amorphous HfO2/amorphous In3GaZn2O8 heterostructure, O vacancy (charge +2; 0.4 Å into the amorphous HfO2 from the interface; nearest its centre are Zn at 2.0 Å, O at 2.3 Å and In at 2.3 Å) in a stack by PBEsol on HSE06 geometries (remark: atoms' shifts narrowly missed their lab check; one small model of the interface; includes a wider rearrangement of the stack; atoms move off their sites) => initial-state shift in the 1s binding energy of one oxygen atom caused by the defect centered 3.5 Å away -0.11 eV, initial-state shift in the 4f binding energy of one hafnium atom caused by the defect centered 3.5 Å away 0.47 eV, initial-state shift in the 4f binding energy of one hafnium atom caused by the defect centered 3.7 Å away 0.68 eV, initial-state shift in the 1s binding energy of one oxygen atom caused by the defect centered 3.8 Å away 0.50 eV, initial-state shift in the 2p binding energy of one zinc atom caused by the defect centered 3.8 Å away -0.10 eV
orthorhombic Hf0.5Zr0.5O2(100) film on an amorphous SiO2 substrate, O vacancy with 2 La in place of Hf and Zr beside it (charge -2; 0.8 Å into the orthorhombic Hf0.5Zr0.5O2 from the interface; nearest its centre are La at 1.7 Å, O at 1.9 Å and La at 1.9 Å) in a stack by PBEsol on HSE06 geometries (remark: atoms' shifts narrowly missed their lab check; one small model of the interface; the alloy is an ordered stand-in) => initial-state shift in the 1s binding energy of one oxygen atom caused by the defect centered 3.0 Å away -0.94 eV, initial-state shift in the 2p binding energy of one silicon atom caused by the defect centered 3.2 Å away -1.80 eV, initial-state O 1s core-level shift (CLS) in binding energy due to the defect for a single atom at 3.2 Å from its centre (lower in value of 2 inequivalent sites there) -0.56 eV, defect-induced O 1s XPS binding energy shift in the initial-state approximation for the one atom of the higher-valued of 2 types located 3.2 Å from the center of the defect -0.47 eV, initial-state shift in the 1s binding energy of one oxygen atom caused by the defect centered 3.3 Å away -0.64 eV, initial-state shift in the 4f binding energy of one hafnium atom caused by the defect centered 3.4 Å away -0.34 eV